DFT results

GGA-PBEsol run on orthorhombic HgPb₃Se₂Te₂ [Cmmm], (010) in-plane biaxial strain of +1.2% finished: ⟨σ_∥⟩ (tension positive) = 1.510 GPa
r²SCAN run on inverse Heusler Fe2CoSi [F-43m], +1% biaxial strain in the (001) plane finished: ⟨σ_∥⟩ (tension positive) = 2.559 GPa
r²SCAN run on wurtzite InN, +2.25% biaxial strain parallel to (0001), zero out-of-plane strain finished: ⟨σ_∥⟩ (tension positive) = 6.745 GPa
rev-vdW-DF2 run on MoW3Te8 [Imm2], +2% biaxial strain in the (010) plane, other dimensions held finished: ⟨σ_∥⟩ (tension positive) = 2.924 GPa
PET-OMat-S+D3(BJ) (machine-learned potential) run on rhombohedral NaCl [R3m], (112̄0) in-plane biaxial strain of -1.5% finished: ⟨σ_∥⟩ (tension positive) = 0.031 GPa
r²SCAN run on tetragonal InBi [P4/nmm], (100) in-plane biaxial strain of +4.5% finished: ⟨σ_∥⟩ (tension positive) = 1.660 GPa
r²SCAN run on cubic PtLi₇ [Fm3̄m], +3% biaxial strain parallel to (001), zero out-of-plane strain (remark: doubtful) finished: ⟨σ_∥⟩ (tension positive) = 1.963 GPa
PET-OMAD-S+D3(BJ) (machine-learned potential) run on CTe2 [Pbcn], +2.4% biaxial strain in the (001) plane finished: ⟨σ_∥⟩ (tension positive) = 0.636 GPa
r²SCAN run on orthorhombic Bi₂TeO₆ [Cmce], (100) in-plane biaxial strain of -3% finished: ⟨σ_∥⟩ (tension positive) = -7.788 GPa
HSE12s run on YCu2Sn2 [P4/nmm], +2% biaxial strain in the (001) plane finished: ⟨σ_∥⟩ (tension positive) = 2.139 GPa
HSE06 run on trigonal HgAsSb [P3m1], (0001) in-plane biaxial strain of +1% finished: ⟨σ_∥⟩ (tension positive) = 0.723 GPa
GGA-PBEsol run on orthorhombic ordered Sn₃Te₀.₅Se₀.₅ [Pmm2], (010) in-plane biaxial strain of +0.8% finished: ⟨σ_∥⟩ (tension positive) = 1.103 GPa
rigid-ion Morse (force field) run on SnSi3O8 [C2], +4.5% biaxial strain in the (001) plane, other dimensions held finished: ⟨σ_∥⟩ (tension positive) = 1.286 GPa
GGA-PBEsol run on Hf5Os4Co [P4/mmm], -3% biaxial strain in the (001) plane finished: ⟨σ_∥⟩ (tension positive) = -11.07 GPa
GGA-PBEsol run on monoclinic Sn₂Sb₂Te₃S₂ [Cm], (100) in-plane biaxial strain of -3% finished: ⟨σ_∥⟩ (tension positive) = -3.487 GPa
GAM run on trigonal In₂AlN₂As [P3m1], (0001) in-plane biaxial strain of -1% finished: ⟨σ_∥⟩ (tension positive) = -1.590 GPa